First-principles data

formula & system & theory & remark & result \\
\hline
La in place of Ni at the interface of NiGe(101) on Ge(111) & 1.79×10¹⁴ per cm² & r2SCAN & another sort of site lies lower; a lone dopant may differ; an idealized interface; this method failed its lab check & interface segregation energy with respect to a bulk-like site in NiGe -3.30 eV; ΔSBH for electrons (doped − undoped) 0.03 eV \\
WS2 (0001) (P6_3/mmc)/AlInAs2 (112) (P-4m2) [zincblende (110)] junction & - & r²SCAN+rVV10 with HSE06 band edges & - & valence band offset ΔEv (positive if lower in AlInAs2) -0.11 eV; conduction band offset ΔEc (positive if lower in AlInAs2) -0.01 eV \\
SiGe (110) (F-43m)/AlGaAs2 (100) (P-4m2) [zincblende (110)] junction & - & r²SCAN+rVV10 with dielectric-dependent hybrid r²SCAN band edges & not checked against measurements & valence band offset ΔEv (positive if lower in AlGaAs2) 0.71 eV; conduction band offset ΔEc (positive if lower in AlGaAs2) -0.13 eV \\
Pd2Si on BAs(001) & - & r²SCAN with HSE06 band edges & this method failed a lab check: a barrier's change between two contacts on one III–V crystal; this method failed a lab check: a barrier's change between two nitrides or other such compounds on Si or Ge & φBn 1.54 eV; φBp 0.22 eV \\
P4/mmm TiAl(101) on Pnma MoO3(100) & - & r²SCAN+rVV10 & this method failed a lab check: work of separation & work per unit area to separate the interface into two free surfaces 3.44 J m-2 \\
SrZrO3 (010) (Pnma)/Au (100) (Fm-3m) junction & - & r²SCAN+rVV10 & it rests on a soft mode; this method missed its lab check & static relative permittivity of the film normal to the interface 34.4 \\
junction between β-Al1.5In0.25Ga0.25O3 and β-AlGaO3 on a (010) β-Ga2O3 substrate & - & a dielectric-dependent hybrid with spin–orbit coupling & - & conduction band offset ΔEc (positive if lower in β-Al1.5In0.25Ga0.25O3) 0.137 eV; computed Eg(β-Al1.5In0.25Ga0.25O3) 6.176 eV; computed Eg(β-AlGaO3) 6.116 eV \\
TiAl (101) (P4/mmm)/HfO2 (011) (Pbca) junction & - & r²SCAN+rVV10 & - & shortest nearest-neighbor distance across the interface 2.01 Å; interface dipole 1.42 eV \\
PtSn (10-11) (P6_3/mmc)/ZrN (100) (Fm-3m) junction & - & r²SCAN+rVV10 & - & work per unit area to separate the interface into two free surfaces 2.39 J m-2; shortest nearest-neighbor distance across the interface 2.13 Å; contact potential Vc 2.77 eV \\
F-43m GaAs(110) on P-4m2 Si3Ge(112) [diamond structure (110)] & - & r²SCAN+rVV10 with dielectric-dependent hybrid r²SCAN band edges & not checked against measurements & valence band offset ΔEv (positive if lower in Si3Ge) -0.20 eV; conduction band offset ΔEc (positive if lower in Si3Ge) 0.35 eV \\
amorphous Ge0.9Al0.1O1.95 in contact with 4H-SiC & - & r²SCAN with hybrid band edges & a learned potential made the glass & hole tunneling barrier 3.553 eV \\
P-3m1 ZrS2(0001) on P63/mmc MoS2(0001) & - & r²SCAN+rVV10 & - & work per unit area to separate the interface into two free surfaces 0.29 J m-2; shortest nearest-neighbor distance across the interface 3.41 Å; interface dipole 0.08 eV \\
SrZrO3 (001) (Pnma)/FeCo (110) (Pm-3m) junction & - & r²SCAN+rVV10 & this method missed its lab check & film ε∞,zz (z along the surface normal) 4.28 \\
Co2Si (001) (Pnma)/Ca2Si (001) (Pnma) junction & - & r²SCAN+rVV10 & this method failed a lab check: work of separation & work per unit area to separate the interface into two free surfaces 2.32 J m-2 \\
In (101) bonded to LaScO3 (001) (orthorhombic perovskite structure) & - & r²SCAN+rVV10 with HSE06 band edges & - & φBn 2.29 eV \\
ZnO (000-1)–ZrRu2 interface & - & r2SCAN & - & interface energy -2.33 J m-2 \\